Cu₂Co₈NbTi [Cm], Zn atom occupying a Cu lattice site (Zn_{Cu}) (next to 12 Co, 3 Cu and 1 Nb), 1 in 6 by MACE-MPA-0 (machine-learned potential) -> substitution energy -0.46 eV
AuCo₂Zr₂ [P4/mbm] by DFT-PBEsol -> calculated bandgap 0.00 eV
GaCoRuV [F-43m] by MACE-MPA-0 (machine-learned potential) -> Voigt–Reuss–Hill shear modulus 80.69 GPa, polycrystalline Young's modulus (Hill) 214.8 GPa, elastic stiffness constant C11 273.1 GPa, elastic stiffness constant C12 180.9 GPa, elastic stiffness constant C44 117.4 GPa, VRH Poisson's ratio 0.331
In₃Se₂ [R-3m], neutral Se-on-In antisite defect (Se_{In}) (next to 3 In and 3 Se), 35-atom cell, In-rich by DFT-r2SCAN -> formation enthalpy 1.48 eV
ZnCdMg₂O₄(100) surface [I-42m], 9.4 Å film by MACE-MPA-0 (machine-learned potential) -> specific surface energy 2.05 J m-2
Cu₄Ni₄Rh(110) surface [I4/mmm], 10.7 Å film by DFT-PBEsol -> work function 4.93 eV
Al₅W [P6₃22], vanadium atom occupying an Al lattice site (site 1 of 3), 1 in 40 by DFT-PBEsol -> density of states within about 0.4 eV of the Fermi energy 0.263 states/eV per atom
Y₆PAs₅ [C2/m], neutral As vacancy (V_{As}) (site 3 of 3), 36-atom cell by r²SCAN+D3(BJ)-ATM -> density of states within about 0.4 eV of the Fermi energy 0.173 states/eV per atom
Zn₅Pd₄Sr₂ [Fmmm], neutral Pd vacancy (V_{Pd}), 33-atom cell by DFT (LDA) -> density of states within about 0.4 eV of the Fermi energy 0.372 states/eV per atom
Sc4PdGa3 [P4/mmm], (110) surface, 4.7 Å film by HSE12 -> calculated bandgap 0.00 eV
BiWSc₂O₈(010) surface [Cmmm], 3.4 Å film by r²SCAN+rVV10 -> specific surface energy 1.19 J m-2
ordered InP₀.₁₂₅As₀.₈₇₅ [Amm2], Fe atom occupying an In lattice site (Fe_{In}) (site 3 of 5), 1 in 16 by HISS -> calculated largest gap near EF 0.945 eV, calculated ε(lowest unoccupied) − ε(highest occupied) 0.945 eV, total spin magnetic moment of the cell 5 Bohr magnetons, largest single-site spin moment (m_max) 3.897 Bohr magnetons
MoSeTe [Imm2], As atom occupying a Se lattice site (As_{Se}) (site 2 of 2), 1 in 8 by DFT-r2SCAN (remark: doubtful: it includes the strain energy of another functional's geometry) -> substitution energy 1.43 eV
In₂Ti₂N(11-20) surface [R-3m], 7.8 Å film by AM05 -> calculated bandgap 0.00 eV
MoCu₆O₈ [Pm-3], neutral Mo-on-Cu antisite defect (Mo_{Cu}), 30-atom cell by r²SCAN+D3(BJ)-ATM (remark: doubtful: the cells may be in different spin or electronic states, so their differences needn't come from the stated change) -> density of states within about 0.4 eV of the Fermi energy 0.214 states/eV per atom, degree of spin polarisation around EF -40.06 %, total spin magnetic moment of the cell 8.922 Bohr magnetons
Si₁₃C [Imm2], neutral Si vacancy (V_{Si}) (site 1 of 7), 28-atom cell, C-rich by OFR2 (remark: doubtful: it includes the strain energy of another functional's geometry) -> formation enthalpy 2.50 eV